Within transition-state theory on rev-vdW-DF2//r2SCAN+rVV10, the reaction Cl* + H* → HCl(g) (recombinative desorption) with one atom from each of two neighbouring top atoms that aren't dimerised (SiH-Cl and SiH-H) on Si(001)-2×1:H (otherwise fully H-covered) at −3.0% in-plane strain (2.22 nm² cell) (remark: r2SCAN+rVV10 missed its lab check on barriers; a lower path may exist) is found to have a log10 of the rate constant of crossing the barrier in s⁻¹ (400 °C) of -0.8, a log10 of the rate constant of crossing the barrier in s⁻¹ (600 °C) of 2.4, a log10 of the rate constant of crossing the barrier in s⁻¹ (800 °C) of 4.4 and a log10 of the rate constant of crossing the barrier in s⁻¹ (1000 °C) of 5.8.

Within transition-state theory on r2SCAN+rVV10, the reaction O-BCl2* + H2O + H2O → O-BCl(OH)* + HCl + H2O (co-reactant's ligand exchange; following O-H* + BCl3 → O-BCl2* + HCl; the grafted B is bonded to one O of the surface) on α-cristobalite SiO2(101) with 4.9 single silanols per nm² (1.63 nm² cell) (remark: this method missed its lab check on barriers; the products lie above the transition state) is found to have a log10 of the rate constant of crossing the barrier in s⁻¹ (from the adsorbed state, 100 °C) of 9.6, a log10 of the rate constant of crossing the barrier in s⁻¹ (from the adsorbed state, 200 °C) of 10.3, a log10 of the rate constant of crossing the barrier in s⁻¹ (from the adsorbed state, 300 °C) of 10.8 and a log10 of the rate constant of crossing the barrier in s⁻¹ (from the adsorbed state, 400 °C) of 11.1.

The reaction Br* + H* → HBr(g) (recombinative desorption) at two neighbouring rebonded atoms at a step's foot (Si-Br and Ge-H) on otherwise Cl-terminated Si(001)-(2×1) with rebonded SB steps (4.73 nm² cell) was studied in transition-state theory on HSE06-D3(BJ)//r2SCAN+rVV10 (remark: r2SCAN+rVV10 missed its lab check on barriers; the products lie above the transition state; the saddle may be that of another motion), where its log10 of the rate constant of crossing the barrier in s⁻¹ (400 °C) equals -3.3, its log10 of the rate constant of crossing the barrier in s⁻¹ (600 °C) equals 0.7, its log10 of the rate constant of crossing the barrier in s⁻¹ (800 °C) equals 3.2 and its log10 of the rate constant of crossing the barrier in s⁻¹ (1000 °C) equals 4.9.

The reaction SiH4(g) → SiH3* + H* (dissociative adsorption) at the two atoms of one dimer (bare Ge and bare Ge) on Cl-terminated Ge(001)-(2×1) except at the reaction site (2.56 nm² cell) was studied in transition-state theory on HSE06-D3(BJ)//r2SCAN+rVV10 with a ωB97M-V cluster correction (remark: r2SCAN+rVV10 missed its lab check on barriers; the adsorbed state is at another site), where its log10 of the rate constant of crossing the barrier in s⁻¹ (from the adsorbed state, 300 °C) equals 5.7, its log10 of the rate constant of crossing the barrier in s⁻¹ (from the adsorbed state, 400 °C) equals 6.9 and its log10 of the rate constant of crossing the barrier in s⁻¹ (from the adsorbed state, 500 °C) equals 7.8.